DFT results

trigonal PtSnZr$_{2}$Se$_{8}$ (P3m1) / r2SCAN+D3(BJ) / volume: 24.6 Å³ per atom
hexagonal Mn$_{2}$CuAgO$_{4}$ (P$\bar{6}$m2) / r²SCAN (remark: not the ground state) / lowest optical phonon at the zone centre (negative if imaginary): -68.11 cm⁻¹
InGa4As5 (Imm2) / optB88-vdW (remark: doubtful: it includes the strain energy of another functional's geometry) / formation energy: -0.29 eV per atom
orthorhombic RhMoV$_{6}$ (Cmmm) / LDA / density of states within about 0.2 eV of the Fermi level: 0.759 states/eV per atom
Cd4SnS4Te (R3m) / AM05 / volume: 22.0 Å³ per atom
monoclinic ordered In$_{0.2}$Al$_{0.8}$As$_{0.4}$Sb$_{0.6}$ (Cm), -1% uniaxial strain parallel to [010] / PET-OMAD-S+D3(BJ) (machine-learned potential) / energy relative to the unstrained cell: 0.581 meV/atom / uniaxial stress, positive in tension: -0.702 GPa
Ru2Pt (R32) / vdW-DF-C09 / volume: 14.0 Å³ per atom
trigonal Ni$_{2}$TiAs$_{2}$ (P$\bar{3}$m1) / r²SCAN / resistivity times mean free path, ρλ (along c): 9.604 10⁻¹⁶ Ω m²
cubic Ni$_{4}$PdCr (F$\bar{4}$3m) / MS-PBEl (remark: not the ground state) / net magnetic moment: 0.99 μB per atom
monoclinic Zn$_{2}$Pt$_{4}$Y$_{3}$Ca (C2), in the CaY$_{3}$Pt$_{4}$Cd$_{2}$ lattice / PBEsol / density of states within about 0.2 eV of the Fermi level: 0.526 states/eV per atom
tetragonal Ga$_{3}$Ag (P4/mmm) / r²SCAN (remark: without LO-TO splitting) / highest zone-center phonon frequency: 156 cm⁻¹
rhombohedral Hf$_{3}$S$_{3}$Se$_{2}$Te (R3) / rVV10 / volume: 25.4 Å³ per atom
rhombohedral Al$_{2}$CO (R$\bar{3}$m) / r²SCAN / calculated band gap: 1.22 eV
tetragonal NbTbSi (P4/nmm) / HSE06 / volume: 20.4 Å³ per atom
triclinic AuZrCl$_{6}$ (P$\bar{1}$), biaxial ε$_{∥}$ = -1%, (010) plane / optB88-vdW / density of states within about 0.2 eV of the Fermi level: 0.570 states/eV per atom / energy relative to the unstrained cell: 1.010 meV/atom / mean in-plane stress, positive in tension: -0.676 GPa
Li4AgCl5 (R3m), -2% uniaxial strain along [1-100] / GW (G0W0 from PBEsol) / calculated band gap: 4.89 eV
orthorhombic GaInTe$_{3}$ (Cmc2$_{1}$), +4.5% uniaxial strain parallel to [100] / LDA / energy relative to the unstrained cell: 9.455 meV/atom / uniaxial stress, positive in tension: 2.039 GPa
hexagonal GaAgSc (P$\bar{6}$m2), +1.5% uniaxial strain parallel to [1$\bar{1}$00] / HSE06 / lowest optical phonon at the zone centre (negative if imaginary): 93.52 cm⁻¹
YGaCO (R-3m), on the lattice of YAlCO / HSE06 / calculated smallest direct gap: 2.616 eV
ε-FeSi-type NiSi / PET-MAD-S 1.6 (machine-learned potential) / lowest optical phonon at the zone centre (negative if imaginary): 114.2 cm⁻¹
tetragonal BiTi$_{2}$ (I4/mmm), biaxial ε$_{∥}$ = +3%, (100) plane / PBEsol (remark: without LO-TO splitting) / highest zone-center phonon frequency: 283 cm⁻¹
tetragonal TlMgRbF$_{4}$ (I4mm) / SevenNet-l3i5 (machine-learned potential) / volume: 17.2 Å³ per atom
monoclinic AuSrBa (P2/m) / MS0 / density of states within about 0.4 eV of the Fermi level: 0.803 states/eV per atom
CaMg2BiAs (P3m1) / LDA / calculated band gap: 0.36 eV
K₄ZnSb₂ (No. 166), (101̄0)-plane biaxial strain: +2%, cell clamped out of plane / PET-OMAD-S+D3(BJ) (machine-learned potential) / energy relative to the unstrained cell: 3.370 meV/atom / mean in-plane stress, positive in tension: 0.680 GPa
monoclinic ordered Mo$_{0.5}$W$_{0.5}$TiSiGe$_{3}$ (C2) / HSE06 / calculated band gap: 0.00 eV
CuPt-ordered In$_{0.5}$Al$_{0.5}$P (R3m), biaxial ε$_{∥}$ = -3%, (0001) plane / GFN1-xTB (tight binding) / volume: 22.9 Å³ per atom
Li2GaBTe4 (I-4) / PBEsol / elastic constant C13: 30.70 GPa / elastic constant C33: 44.21 GPa / elastic constant C44: 23.01 GPa / Poisson's ratio (Hill average): 0.312 / longitudinal speed of sound in a polycrystal: 3.376 km/s / transverse speed of sound in a polycrystal: 1.764 km/s
trigonal SnMoScN (P$\bar{3}$m1) / HSE06 / formation energy: -0.67 eV per atom
inverse Heusler Mn2RuSn (F-43m), -1.5% biaxial strain in the (111) plane, other dimensions held / PBEsol (remark: doubtful) / density of states within about 0.2 eV of the Fermi level: 0.493 states/eV per atom / mean Fermi velocity: 2.023 10⁵ m/s / spin polarisation near the Fermi level: 91.65 % / largest spin moment on one atom: 3.050 μB / energy relative to the unstrained cell: 9.040 meV/atom / mean in-plane stress, positive in tension: -7.277 GPa
cubic SnAl$_{2}$In (Fm$\bar{3}$m) / HSE06 (remark: without LO-TO splitting) / highest zone-center phonon frequency: 158 cm⁻¹
monoclinic Bi$_{2}$Al$_{2}$In$_{3}$ (C2/m), in the In$_{3}$Ga$_{2}$Bi$_{2}$ lattice / LDA / density of states within about 0.2 eV of the Fermi level: 0.405 states/eV per atom